Calculations on Y₈O₃N₃ in C222 with optB88-vdW (remark: doubtful: it includes the strain energy of another functional's geometry) yield an excess enthalpy over a mechanical mixture of I4/mmm Y₄N₃ and I4/mmm Y₄O₃ of -22.06 meV atom⁻¹.